## Mo deposition on Mo(321) by thermal ALD (first pulse Mo((CH3)3CN)2(N(CH3)2)2, second pulse CH3OH), doses: 10 Pa for 2 s then 100 Pa for 10 s, with 5 s purges
a mean-field microkinetic model on RPBE//rev-vdW-DF2 (worse than guessing on published processes) results
remark: this model missed its lab check; every site acts as a step edge in the model; the model has no sink for the precursor's carbon, so any that stays limits growth; saturation is unsure, as dense layers rebuild the surface; no growth of Mo, with solid Mo2C favoured; that may be false, as this functional puts deposition too far uphill
net Mo GPC at 100 °C: 0.00 atoms/nm²
net Mo GPC at 200 °C: 0.00 atoms/nm²
net Mo GPC at 300 °C: 0.00 atoms/nm²
net Mo GPC at 400 °C: 0.00 atoms/nm²